Simulation summary

bare rutile SnO2(110), ordered monolayer of the phosphonic acid C11H25O3P (R-PO(OH)2 → RPO3H* + H*, R = undecyl, H* on a surface anion), 2.33 molecules per nm², 1 per cell | BEEF-vdW on rev-vdW-DF2 geometries (remark: not checked against measurements; sensitive to the slab's thickness; protons moved, so the layer isn't quite the equation's product) | reaction energy per molecule (from the uncoated surface and the gas, negative if favourable) -3.76 eV
uncovered (110) surface of TiO₂ with the rutile structure, ordered monolayer of the carboxylic acid C12H24O2 (R-COOH → RCOO* + H*, R = undecyl, H* on a surface anion), 1-molecule cell, 2.61 molecules/nm² | optB88-vdW on rev-vdW-DF2 geometries (remark: not checked against measurements; sensitive to the slab's thickness) | reaction energy per molecule (from the uncoated surface and the gas, negative if favourable) -2.96 eV
bare AlN(10-10), ordered monolayer of the sulfonic acid C6H6O3S (R-SO3H → RSO3* + H*, R = phenyl, H* on a surface anion), 4.32 molecules per nm², 2 per cell | BEEF-vdW on rev-vdW-DF2 geometries (remark: not checked against measurements) | reaction energy per molecule (from the uncoated surface and the gas, negative if favourable) -4.29 eV
unmodified copper (100), ordered monolayer of the thiol C11H22S (R-SH → RS* + ½ H2, R = undec-10-enyl), 2-molecule cell, 5.26 molecules/nm² | BEEF-vdW on rev-vdW-DF2 geometries (remark: not checked against measurements; without the metal adatoms that real thiolates bind) | reaction energy per molecule (from the uncoated surface and the gas, negative if favourable) -1.56 eV